Calculated properties

When AtIBr2 (space group Cmc21) is calculated with r2SCAN+D4, the cell volume per atom is 40 A^3/atom.
We ran DFT-PBEsol on ScWB2 (space group Amm2) and found that its ΔHf is -0.6 eV per atom.
When Sn6SSeTe4 (space group Cm) is calculated with PET-MAD-S 1.6 (machine-learned potential) (remark: without LO-TO splitting), the highest-frequency Γ mode without LO–TO splitting is 178 1/cm.
When V8Ge (space group I4/mmm) is calculated with DFT-r2SCAN, the cell volume per atom is 13 A^3/atom.
We ran r2SCANh on AgCoRhF6 (space group P312) and found that its largest local spin magnetic moment μ_spin is 2.784 Bohr magnetons and its 50th-percentile optical transition energy is 9.000 eV.
When SrLa2S2F4 (space group I4/mmm) is calculated with PBEsol+D3, the cell volume per atom is 17 A^3/atom.
When LuCu4Al8 (space group I4/mmm) is calculated with rVV10, the cell volume per atom is 15 A^3/atom.
When Ca4BiS2Cl (space group I4/mmm) is calculated with DFT-r2SCAN (remark: doubtful), the CBM effective mass is 0.43 m_e.
We ran DFT-r2SCAN on Mn2SnGe (space group I4mm) (+3% biaxial strain in the (001) plane) and found that its cell volume per atom is 15 A^3/atom.
We ran DFT-PBEsol on CaP2GeO6 (space group R-3) and found that its VRH Poisson's ratio is 0.338, its longitudinal wave velocity of the polycrystalline aggregate is 5.474 km s⁻¹, its transverse acoustic velocity vT in polycrystalline form is 2.705 km s⁻¹ and its Debye temperature (elastic) is 380.8 K.
When In8Se3 (space group R-3m) is calculated with r2SCAN+rVV10, the DOS within ~0.4 eV of EF is 0.387 states/eV per atom.
We ran HISS on C14H14N4Se4 (space group P-1) and found that its computed band-gap energy is 0.6 eV.